First-principles data

compound & space group & case & theory & remark & result \\
\hline
Sr2Ca4TeSe4S & C2 & - & rev-vdW-DF2 & doubtful: it includes the strain energy of another functional's geometry & ΔE$_{mix}$ vs. C2 Sr$_2$Ca$_4$TeSe$_5$ and C2 Sr$_2$Ca$_4$TeS$_5$ 2.073 meV atom⁻¹ \\
MnP-type WP & Pnma, No. 62 & - & WC & - & electronic density of states near the Fermi level (within about 0.2 eV) 0.405 states/eV per atom \\
BaCuZnSn & R3m & - & r2SCAN+SOC & - & theoretical bandgap 0.00 eV \\
Ga3TeSe2 & Cm & - & r2SCAN+D3(BJ) & - & shortest Te nearest-neighbour distance 2.626 Å; longest Te bond length in the first coordination shell 2.655 Å \\
Ga$_2$CaAs$_2$O$_7$ & R32, No. 155 & - & HSE06 & - & theoretical bandgap 5.33 eV \\
AlGaScN$_3$ & I4mm, No. 107 & under uniaxial strain of +1.6% in the [001] direction, other dimensions fixed & PET-OMat-S (machine-learned potential) & - & strain-induced change in total energy 2.558 meV atom⁻¹; uniaxial stress σ (positive in tension) 4.872 GPa \\
PdNi$_5$Ti$_2$ & C222, No. 21 & - & PET-OMat-S (machine-learned potential) & - & S-wave velocity of the polycrystalline material 3.033 km s⁻¹; Θ$_D$ (elastic) 437.4 K \\
GeSi10C & P3m1 & - & SOGGA & - & average volume per atom 18.4 Å^3/atom \\
cubic K$_2$CsSb & - & - & PBEsol & - & average volume per atom 39.1 Å^3/atom \\
CdSn$_4$S$_3$Se$_2$ & I4mm, No. 107 & - & optB88-vdW & - & electronic density of states near the Fermi level (within about 0.2 eV) 0.039 states/eV per atom \\
PtTa & P4/nmm, No. 129 & biaxial ε$_∥$ = +3%, (100) plane & PET-OMat-S (machine-learned potential) & - & strain-induced change in total energy 17.32 meV atom⁻¹; avg. in-plane stress (+ = tension) 5.448 GPa \\
AgScMg$_2$ & F$\bar{4}$3m, No. 216 & - & r2SCAN & - & average volume per atom 20.1 Å^3/atom \\